the reaction SiH3Cl* → SiH3* + Cl* on Si-terminated PtSi(011) (axes b < a < c) precovered with 3.8 CH2CHCH2 per nm², 1.58 nm² cell by harmonic transition-state theory on RPBE//rev-vdW-DF2 (remark: the barrier may be too high, as the path starts above the reactants' lowest state) → log₁₀(k_−1/s⁻¹), reverse step, per site with θ = 1 for each reacting adsorbate, T = 300 °C -7.0, log10(sr) at 300 °C, with sr the reactive sticking coefficient without blocking by the layer -18.9
AlN(101̄0) facet whose top Al atoms each carry one NH₂ and whose top N atoms each carry one H, etch step *Al + *NH + HF(g) + NH3(g) → *Al-F + *NH-H + NH3(g) (HF splitting its H-F bond over Al and NH, with NH3 as the proton's relay), 0.93 nm² cell by r2SCAN+rVV10 (remark: other bonds change too) → ΔE_ZPE (separated reactants → separated products) 0.12 eV